Calculated properties

Calculations on ZnPbGeSe4 (I-4) with HSE06@PBE yield a calculated smallest direct gap of 1.691 eV.